r²SCAN+D3(BJ) predicts that SrBiSe2F in P4/nmm has an energy of formation of -1.98 eV per atom. MS0 predicts that a neutral Hg-on-Se antisite (site 4 of 5) in Hg3Zn2Se5 in Cm (30-atom cell, from the pure elements) (remark: doubtful: it includes the strain energy of another functional's geometry) has a defect formation energy of 1.55 eV.